compound; symmetry; case; measured; theory; remark; surface energy σ [J/m2]
SrAuAs; P-6m2; (11-20) surface, 8.8 Å film; -; r2SCAN; -; 0.80
InHfSe2 (11-20); R3m, no. 160; 3.6 Å thick film; -; r2SCAN; doubtful: it includes the strain energy of another functional's geometry; 0.44
IrRuZrSc (110); F-43m, no. 216; 6.8 Å thick film; -; HSE06; doubtful: it includes the strain energy of another functional's geometry; 2.38
Cu4Pd7Ti (10-10); P-3m1, no. 164; 3.7 Å thick film; -; HSE06; doubtful: it includes the strain energy of another functional's geometry; 1.60
Ti2VC2; C2/m; (001) surface, 11.0 Å film; -; r2SCAN; -; 2.59
AlV3 (110); P4/mmm, no. 123; 4.3 Å thick film; -; HSE06; doubtful: it includes the strain energy of another functional's geometry; 2.34
CaZrV2O8; I-4m2; (100) surface, 7.0 Å film; -; SG4; doubtful: it includes the strain energy of another functional's geometry; 0.39
RhTaP (001); Pnma, no. 62; 10.7 Å thick film; -; r²SCAN+D3(BJ)-ATM; -; 2.50
MoV2Nb8 (001); C2/m, no. 12; 10.6 Å thick film; -; r²SCAN+D3(BJ); -; 3.17
Cu2BeBr4 (100); I-42m, no. 121; 14.0 Å thick film; -; HSE06; -; 0.09
Ga3Pd2Mg2 (001); C2/m, no. 12; 12.4 Å thick film; -; MACE-MPA-0 (machine-learned potential); -; 1.04
Bi2Ti6P (10-10); P-62m, no. 189; 6.3 Å thick film; -; HSEsol+SOC; doubtful: it includes the strain energy of another functional's geometry; 1.39
Ir2La5 (001); C2/c, no. 15; 7.3 Å thick film; -; r2SCAN; -; 0.91
Ir2HfY (110); P4/mmm, no. 123; 6.8 Å thick film; -; PET-OMAD-S (machine-learned potential); -; 1.63
CsKCd2P2; P-3m1; (11-20) surface, 8.8 Å film; -; r2SCAN; -; 0.46
MgBe2Te3; Cc; (010) surface, 6.3 Å film; -; HISS; doubtful: it includes the strain energy of another functional's geometry; 0.42
CrLiKO4 (100); I-4, no. 82; 11.0 Å thick film; -; r2SCAN; -; 0.18
GaAl2N3; I-4m2; (100) surface, 9.4 Å film; -; HSE06; -; 2.27
In4Ag (001); I4/m, no. 87; 7.3 Å thick film; -; N12; doubtful: the cell's symmetry or starting geometry may have kept it from a lower structure; 0.38
PdCo (0001); R-3m, no. 166; 8.4 Å thick film; -; PBEsol; -; 1.43
Au8Pd2Y (100); C2/m, no. 12; 7.2 Å thick film; -; PET-OMAD-S (machine-learned potential); -; 1.34
Al3Ta2 (100); Fdd2, no. 43; 9.1 Å thick film; -; LDA; doubtful: it includes the strain energy of another functional's geometry; 1.89
RhV (101); P4/mmm, no. 123; 8.7 Å thick film; -; MACE-MPA-0 (machine-learned potential); -; 1.92
ZrHf2N (100); Cmmm, no. 65; 9.6 Å thick film; -; N12; doubtful: it includes the strain energy of another functional's geometry; 2.00
HfSc2Ge2 (100); P4/mbm, no. 127; 10.7 Å thick film; -; r²SCAN+SOC; doubtful: it includes the strain energy of another functional's geometry; 1.93
TiAl3-type Ni3Ta (100); -; 5.4 Å thick film; -; r2SCAN; -; 3.03
monoclinic zirconia (110); P21/c, no. 14; 10.9 Å thick film; ZrO2 (monoclinic, P21/c): mean surface energy 3.4 J/m² (surface enthalpy, anhydrous surface, averaged over facets, calorimetry on nanoparticles); MACE-MPA-0 (machine-learned potential); -; 1.10
LiCl2 (100); P-1, no. 2; 17.5 Å thick film; -; WC; doubtful: it includes the strain energy of another functional's geometry; 0.12
AlCo2W (110); P4/mmm, no. 123; 9.6 Å thick film; -; HSE06; doubtful: it includes the strain energy of another functional's geometry; 3.26
orthorhombic ruthenium diboride (110); -; 4.9 Å thick film; -; LDA; doubtful: it includes the strain energy of another functional's geometry; 2.56
Pt5Fe (101); P4/mmm, no. 123; 8.0 Å thick film; -; LDA; doubtful: it includes the strain energy of another functional's geometry; 2.63
Ni4YSb2 (100); P42/mnm, no. 136; 7.4 Å thick film; -; optB86b-vdW; doubtful: it includes the strain energy of another functional's geometry; 1.53